## CaMgCu2P2 in P-3m1, neutral Ca interstitial, 24-atom cell
r2SCAN+rVV10 results
electronic DOS in a window of about ±0.4 eV centered on the Fermi energy: 0.236 states/eV per atom

## ScTiCu4Al2 in P4/mmm, Si substituting for Al (14-fold site), 1 in 8
DFT (LDA) results
remark: doubtful: it includes the strain energy of another functional's geometry
substitution energy: 0.36 eV

## MgLu3Rh3ZnCu in Pm, monoclinic
DFT-r2SCAN results
electronic DOS in a window of about ±0.4 eV centered on the Fermi energy: 0.419 states/eV per atom
ΔH_mix relative to MgLu3Rh3Zn2 (Amm2) and MgLu3Rh3Cu2 (Amm2): -4.975 meV/atom

## Pt7Cu in Fm-3m, cubic, Sb replacing Pt (SbPt) (next to 2 Cu and 10 Pt), 1 out of 28
r2SCAN+SOC results
electronic DOS in a window of about ±0.4 eV centered on the Fermi energy: 0.961 states/eV per atom

## NaTePO5 in P-1
DFT-PBEsol results
ΔE_f: -1.90 eV per atom

## Ti3CoPd2 (101) surface in P4/mmm, tetragonal, slab thickness = 10.8 Å
DFT-r2SCAN results
remark: doubtful
electronic DOS in a window of about ±0.2 eV centered on the Fermi energy: 0.786 states/eV per atom
spin polarization near E_F: -0.08 %
maximum local spin moment: 1.396 μB

## molybdenum ditelluride, isolated sheet
DFT-HSE06 results
electron affinity: 3.65 eV

## Hf8C3N3 in P-1, triclinic, neutral Hf vacancy defect (VHf) (site 2 of 5), pure-element reservoirs, 28-atom supercell
DFT-r2SCAN results
E_form: 3.20 eV